Pb3NiO4 (space group R-3c)
functional: PBEsol
total magnetic moment per atom: 0.25 Bohr magnetons per atom

orthorhombic MnCoSi (space group Pnma), +2% uniaxial strain along [010]
functional: r²SCAN
total magnetic moment per atom: 1.33 Bohr magnetons per atom